Within optB88-vdW//rev-vdW-DF2, Ru(CO)4 adsorbed on Ru/Si-terminated CsCl-type RuSi(110) precovered with 14.4 Si per nm² (0.97 nm² cell) (remark: the same calculation in rev-vdW-DF2 missed its lab check on clean surfaces; an adsorbed state may be short-lived; it may split as it lands) is found to have an adsorption energy difference from the bare surface (positive if weaker) of 1.06 eV.

Within transition-state theory on r²SCAN+rVV10, the reaction Si-O + H2S → Si-SH + H-O of one molecule with one Si-O bond in CH$_2$-bridged OSG (SiCOH) with CH$_2$ at 25% of the bridging sites (modeled as Si$_{32}$C$_{16}$O$_{48}$H$_{32}$) (for one 1.62 Å Si–O bond selected for low product energy, attacked Si coordinated by 4 O, leaving O by 2 Si, Si–O–Si angle 131°) (remark: not checked against measurements; the glass is a bond-switching model; no tunnelling or back reaction) is found to have a log10(A/s⁻¹) at 900 °C (ZPE term included in A) of 11.2.

Within r²SCAN+rVV10//rev-vdW-DF2, the loss of one H atom from adsorbed HCOOH to the Rh(211) surface, leaving COOH* and H*, at a chlorine precoverage of 5.6 atoms per nm² (surface cell area 1.07 nm²) (remark: not checked against measurements; the layer rearranges into a higher form than its reference, and a lower one may exist; the slab's lower magnetic state isn't used) is found to have a reaction energy with each species adsorbed separately of -0.24 eV.

An O atom (bonded to Ru, and to Si of the surface; one of 2 alike) of intact adsorbed RuO4 on Si(110) with a full monolayer of H, one bound to each top Si atom (adsorbed at an areal density of 0.80/nm²) was studied in PBEsol ΔSCF on r²SCAN+rVV10 geometries (remark: not checked against measurements; at best metastable, as a reacted form is lower; a bond of the surface opens; less sure, as electrons probably drifted into a level that the hole pulls down), where its chemical shift ΔE$_b$ of the oxygen 1s binding energy relative to oxygen bonded to ruthenium in RuO$_4$ vapour equals -3.51 eV.

Within B3LYP-D4/C-PCM, the second intermediate in the aqueous cleavage of the Si-O bond of Si(NH2)(OH)2-OSiH3 (a cluster model of silicon oxynitride) by H2F3⁻ (3 further explicit waters, etchant at 1 mol/L, associative path; at this point: adduct) is found to have an internuclear distance of the scissile Si–O bond to the leaving group of 1.769 angstrom.

The point defect Ba$_\text{Zr}$ in baddeleyite (ZrO$_2$) (M$_{tot}$ = 1 μ_B at q = -1, M$_{tot}$ = 0 μ_B at q = -2) was studied in HISS (remark: one charge is never the lowest (negative U); the host also self-traps holes; from an extrapolated curve; such barriers missed their lab check, and real ones can be far lower), where its classical activation energy for hole capture at charge -2, from the CC diagram equals 0.06 eV.

Within rev-vdW-DF2 on r²SCAN+rVV10 geometries, one selenium atom on suspended defect-free monolayer 1H-WSe$_2$ (remark: r2SCAN+rVV10 missed the one such barrier measured; bonds of the sheet break open; new bonds form within the sheet; the atom probably desorbs more easily than it passes; the top is a crossing of two spin states, not a saddle; changing places with one of the sheet's atoms may be far easier; partly strain, at r2SCAN+rVV10's lattice constant) is found to have an energy barrier for passing through the sheet from the landing site of 5.19 eV.

Within HSE06 on r²SCAN geometries, an O atom (of a hydroxyl; neighbours Zn at 2.05 Å (which has 4 O), In at 2.13 Å (6 O), In at 2.26 Å (5 O); H at 0.983 Å; 0.98 Å from the defect) at interstitial H (charge -1; as a hydroxyl; nearest metals In at 2.4 Å, In at 2.5 Å, Zn at 2.6 Å, In at 2.7 Å and In at 2.8 Å) in a-In-Zn-O (cation ratio In:Zn = 2:1) (remark: such values missed their lab check; a learned potential made the glass; it may ionize in a larger cell; metals trap two of the electrons, and in HSE06 such forms are almost never as stable as charge +1; includes a lasting rearrangement of the glass) is found to have a nuclear quadrupole coupling constant C_Q of ¹⁷O of -4.85 MHz and an EFG asymmetry parameter η of 0.17.

Within r²SCAN+rVV10, P/Pd(100) (single adatom) (remark: not checked against measurements; the slab's magnetism may be an artefact) is found to have an adatom binding energy relative to the free atom (negative = bound) of -6.451 eV.

Within DFT-HSE06, Ga on Si's site near the interface of amorphous SiO2 on amorphous InGaZnO4 (model 2) (0.6 Å into the amorphous SiO2 from interface 1, at a site bonded to 4 O) (remark: one site in one model; this method missed its lab check) is found to have a Fermi-contact term A$_{iso}$ for O-17, atom of highest spin density, q = 0 of -64.8 MHz.

Within harmonic transition-state theory on rev-vdW-DF2, the reaction SiI* → I* + Si* on Si/Ti-terminated C54-TiSi2(131) (axes a < b < c) (remark: this method missed its lab check on barriers; no saddle was found on the path) is found to have a base-10 logarithm of the forward reaction rate constant in s⁻¹ at 200 °C of 13.0, a base-10 logarithm of the forward reaction rate constant in s⁻¹ at 300 °C of 13.1, a base-10 logarithm of the forward reaction rate constant in s⁻¹ at 400 °C of 13.1 and a 300 °C reverse rate constant per site at unit coverages, log10(k/s⁻¹) of 8.6.

The etch step (*N)2(*NH)Si(NH2) + HF(g) → (*N)(*NH)SiF(NH2) + *NH (HF breaking the Si-N back bond (to *N), with a neighbouring group of the surface as the proton's relay) on β-Si3N4(0001) with 6.0 NH2 and 6.0 NH per nm² (1.50 nm² cell) was studied in ωB97M-V//r²SCAN+rVV10 with a CCSD(T) cluster correction (remark: r2SCAN+rVV10 missed its lab check on barriers), where its E$_a$,rev equals 1.62 eV.

Within LC-ωPBE-D3(BJ)/SMD//B3LYP-D4, HF$_2$⁻-induced splitting of MoO$_2$(OH)-OMoO$_2$OH (MoO$_3$ model cluster) at its Mo–O bond under aqueous conditions (4 extra explicit H2O, [etchant] = 1 M, incoming ligand coordinates to the metal first) (remark: this method missed its lab check; the metal has fewer neighbors than in many solids, so may react far more easily than its film; the metal may hold too few waters; ωB97M-V's barriers on metals are below measured ones; forms with a further bridge, which can be much lower, were left out) is found to have a ΔG‡(25 °C, largest rise from reactants or any earlier minimum) of 26.3 kJ mol⁻¹ and a log10 of the reaction rate per bond in 1/s from the Eyring equation at 25 °C with 1 M etchant of 8.2.

Within HSE06 on r²SCAN geometries, an O atom (bonded to 3 Ga; 2.90 Å from the defect) at an O vacancy (charge 0; the missing O was bonded to 2 In and 2 Ga; nearest metals Ga at 1.6 Å, In at 1.8 Å, In at 2.5 Å, Ga at 2.8 Å and Zn at 2.9 Å) in amorphous indium gallium zinc oxide with an atomic ratio of In:Ga:Zn = 2:3:1 (remark: such values missed their lab check; a learned potential made the glass) is found to have a nuclear quadrupole coupling constant C_Q of ¹⁷O of 5.59 MHz.

CH$_2$NH(ads) → CH$_2$N(ads) + H(ads) on Al/Cu-terminated θ-CuAl$_2$(101) was studied in RPBE//rev-vdW-DF2, where its intrinsic activation energy of the surface step, from the adsorbed reactant equals 1.51 eV and its transition-state level on the energy profile, with the gas-phase reactant as zero equals 0.55 eV.

Within DFT-r2SCAN, monoclinic HfO$_2$, space group P21/c, doped with scandium (6.25% of cation sites) and containing 1.56% compensating oxygen vacancies (polar-phase (001) in-plane lattice, ε$_∥$ = +1%, this phase in its lowest-energy epitaxial orientation, single quasirandom Hf$_{30}$Sc$_2$O$_{63}$ supercell) (remark: not checked against measurements) is found to have an energy relative to the polar orthorhombic Pca2_1 film of -56.1 meV per formula unit.

Within rev-vdW-DF2, the reaction HCOOH* → COOH* + H* on Mo(110) precovered with 2.3 (Cp) per nm² (1.75 nm² cell) (remark: not checked against measurements) is found to have a reaction energy with each species adsorbed separately of -0.54 eV.

Within r²SCAN+rVV10, a top Al atom (originally bonded to 3 F and 3 O) carrying 2 Cl (the surface has 2 F fewer) on fluorinated α-phase Al$_2$O$_3$(0001) with 10.2 F per square nanometre (on a reconstructed surface, cell area 1.37 nm²) (remark: a state may be metastable; the surface has many rebuilt forms, and lower ones may exist) is found to have an outward atomic displacement of Al of 0.02 angstrom.

A Ga atom (bonded to 5 O; 3.04 Å from the defect) at an O vacancy (charge +2; the missing O was bonded to 3 Ga; nearest metals Ga at 2.4 Å, Ga at 2.7 Å, Ga at 2.8 Å, Ga at 3.0 Å and Ga at 3.0 Å) in amorphous form of Ga$_2$O$_3$ was studied in LAK on r²SCAN geometries (remark: such values missed their lab check; a learned potential made the glass), where its ⁷¹Ga quadrupolar coupling constant C_Q equals -17.7 MHz.

gaseous AlH(NEtMe2) (name: (ethyldimethylamine)hydridoaluminium) was studied in G0W0@ωB97X-D3(BJ)//ωB97X-D3(BJ) (remark: not checked against measurements), where its electron binding energy of occupied level 2, numbered downward from the highest with degenerate levels taken together equals 10.1 eV, its electron binding energy of occupied level 3, numbered downward from the highest with degenerate levels taken together equals 12.1 eV, its electron binding energy of occupied level 4, numbered downward from the highest with degenerate levels taken together equals 13.0 eV, its electron binding energy of occupied level 5, numbered downward from the highest with degenerate levels taken together equals 13.3 eV, its electron binding energy of occupied level 6, numbered downward from the highest with degenerate levels taken together equals 13.7 eV and its electron binding energy of occupied level 7, numbered downward from the highest with degenerate levels taken together equals 14.0 eV.

Within DFT (LDA), a bilayer of GaSe-type Ga2SSe (S-Ga-Ga-Se from the bottom) on PtSe2 in AbC BccB stacking (stacking listed bottom to top, anions in uppercase, layers strained to a common in-plane lattice constant) (remark: not checked against measurements) is found to have an energy relative to AbC AbbA stacking of 12.00 meV per unit cell, a distance from the top atomic plane of the lower layer to the bottom atomic plane of the upper layer of 3.007 angstrom, a potential step ΔV (upper minus lower vacuum) of 283.8 mV, an interlayer shear mode frequency in the rigid-layer approximation of 13.9 cm^-1 and a rigid-layer LBM frequency of 27.5 cm^-1.

P42/nmc-phase Hf$_{0.75}$Zr$_{0.25}$O$_2$ whose cation sites are 3.12% Mg and whose O sites are 1.56% vacant, the vacancies compensating the dopant (fully relaxed Hf$_{23}$Zr$_8$MgO$_{63}$ supercell, one special quasi-random structure) was studied in DFT (LDA) (remark: not checked against measurements), where its ⟨ε$_∞$⟩ equals 5.24.

An O atom (in C2H3O; bonded to C, and to 3 Ti of the surface) of reacted acetic acid (split into C2H3O (on Ti) and OH (on Ti)) on clean (0001) surface of titanium (adsorbed at an areal density of 0.84/nm²) was studied in r²SCAN ΔSCF on r²SCAN+rVV10 geometries (remark: its lab check passed, but had no case like this; other products may be lower), where its BE(O 1s) relative to the Fermi edge with single-line experimental calibration equals 532.20 eV.

an Cu atom replacing Mo at the coincident-lattice interface between tetragonal MoSi$_2$(110) and the N-terminated (000-1) face of wurtzite AlN (solute on the most open Mo site, one per 0.71 nm², 4:9 cell match, 0.1° rotation, AlN strain -2.8% and -3.1%) was studied in DFT-r2SCAN (remark: not checked against measurements; an idealized interface, with no sites tried inside the AlN), where its energy change on moving the solute from a substitutional site in bulk MoSi$_2$ to the segregation site equals -1.86 eV.